GaAlAs<sub>2</sub> (space group P-4m2) in which Cd replaces 6.25% of the Al atoms (6.8×10²⁰ cm⁻³), ordered alloy, periodic array of neutral dopants, at the undoped r2SCAN lattice, no spin-orbit coupling / r²SCAN (remark: the same calculation in HSE06 missed its lab check) / calculated change in E<sub>g</sub> on adding as many holes to the undoped host in jellium: 0.013 eV / upward shift of the absorption onset energy (pristine host, same hole density, uniform neutralising background): 0.275 eV / optical effective mass of the undoped host with the same number of holes in a jellium background: 0.486 m₀ / unscreened plasma energy of the pristine host with as many holes and a uniform compensating background charge: 1.39 eV
cubic Y2O3 in Ia-3, Zr on Y's site next to interstitial H, charge -1, spin 1/2, on the Y site with 6 O at a mean 2.28 Å, about C1 symmetry, nucleus: O with 4 Y at 2.24 to 2.31 Å, 4.08 Å from the atom with the most spin / r2SCAN on HSE06 geometries / ¹⁷O quadrupolar coupling constant C<sub>Q</sub>: -0.88 MHz / spin density integrated over the atom's Voronoi cell: 0.041 electrons
ordered Ga<sub>0.25</sub>Al<sub>0.75</sub>P in P-43m, S<sub>P</sub>, an ordered alloy, with the pure elements as reservoirs / rev-vdW-DF2 with HSE06 band edges (remark: not checked against measurements) / formation energy (E<sub>F</sub> = E<sub>g</sub>/2): -0.59 eV / lowest-formation-energy charge state at midgap: 1 e
silicon carbodiimide nitride in Aea2, Sn<sub>Si</sub> / r²SCAN (remark: this charge state isn't settled) / nearest-neighbour distance d<sub>NN</sub> of Sn (neighbour: N), charge +1: 1.98 Å / Δr(Sn) from the lattice site, q = +1: 0.16 Å